TiCl4 in C2/c | optB88-vdW | formation enthalpy -1.87 eV per atom
SnGe2Te3 in Cm | PET-OMAD-S (machine-learned potential) | formation enthalpy -0.16 eV per atom
MgZnO2 in Cm | PBE (remark: doubtful: the cell isn't fully relaxed) | formation enthalpy -1.97 eV per atom
SiSn in Cm | PBEsol (remark: doubtful: it includes the strain energy of another functional's geometry) | formation enthalpy 0.16 eV per atom
CsYOS in Pmm2 | PBE | formation enthalpy -2.05 eV per atom
Sn2S3Se, isolated sheet | PBEsol | formation enthalpy -0.33 eV per atom
MgSc2GeO6 in P21/c | r²SCAN | formation enthalpy -3.07 eV per atom
RuCoSi4 in R-3m | LDA (remark: doubtful: it includes the strain energy of another functional's geometry) | formation enthalpy -0.44 eV per atom
Sr2HfZrO6 in Pmm2 | r²SCAN | formation enthalpy -3.66 eV per atom
W3NbS7Se in P3m1 | PBEsol (remark: doubtful: it includes the strain energy of another functional's geometry) | formation enthalpy -0.95 eV per atom
TiNbCGe in R3m | PBE (remark: doubtful: it includes the strain energy of another functional's geometry) | formation enthalpy -0.63 eV per atom
MoSnTe4 in P3m1 | vdW-DF-cx (remark: doubtful: it includes the strain energy of another functional's geometry) | formation enthalpy 0.02 eV per atom